Computed values

compound; symmetry; theory; shear modulus G [GPa]; Young's modulus [GPa]
Sc2ZnN; No. 63; r2SCAN; 58; 148